crystal & space group & theory & bulk modulus B$_0$ [GPa] \\
\hline
Mg2HgIn2SnGe2P8 & P-4 & DFT (r2SCAN) & 69 \\
LiCu$_2$Mn$_6$Te$_9$ & Imm2 & DFT (r2SCAN) & 41 \\
Ir3Ge7 & Im-3m & DFT (r2SCAN) & 163 \\
Dy$_3$Au$_3$Sb$_4$ & I$\bar{4}$3d & DFT (r2SCAN) & 89 \\
Ca$_2$HfSnN$_4$ & C2/m & r2SCAN+rVV10 & 170 \\
ScMo$_2$B$_4$P & P$\bar{6}$m2 & DFT (r2SCAN) & 246 \\
ZnAl2SiN4 & Pmc21 & DFT (r2SCAN) & 213 \\
Mg$_4$Se$_3$S & P$\bar{4}$3m & DFT (r2SCAN) & 52 \\
Sb$_4$As$_2$Te$_3$ & P$\bar{3}$m1 & r2SCAN+D4 & 35 \\
Be3Te5 & P42/nnm & r2SCAN+rVV10 & 33 \\
BeMoO4 & P3121 & DFT (r2SCAN) & 15 \\
Tl2SnSiTe4 & P21/c & r2SCAN+rVV10 & 18 \\
InGa4AlN6 & Pmm2 & DFT (r2SCAN) & 186 \\
K$_2$BeSi$_4$ & F$\bar{4}$3m & DFT (r2SCAN) & 42 \\
ScZrSb$_2$ & P4/mmm & r2SCAN+rVV10 & 87 \\
Zn$_3$GaAl$_4$ & R$\bar{3}$m & DFT (r2SCAN) & 86 \\